DFT results

r²SCAN predicts that monoclinic RbK3Zn2Pb2 [Pm] has an effective electron mass in the b direction of 0.44 m_0, an electron effective mass m_e* at 10° to [10−1] of 0.62 m_0 and an electron effective mass m_e* at 13° to [101] of 1.4 m_0. r²SCAN predicts that trigonal MgZn4Se5 [P3m1] has a conduction-band effective mass parallel to the ab plane of 0.15 m_0 and an electron mass parallel to the c-axis of 0.16 m_0. r²SCAN gives AlAsTe [Pca21] an electron mass parallel to the c-axis of 0.26 m_0, an effective mass of electrons along the crystallographic a axis of 0.27 m_0 and an effective electron mass in the b direction of 0.32 m_0. r²SCAN predicts that monoclinic NaBa2Fe2N3 [C2/c] has an electron effective mass m_e* at 21° to [10−1] of 1.1 m_0, an effective electron mass in the b direction of 3.1 m_0 and a m_e* (22° from a*) of 6.3 m_0.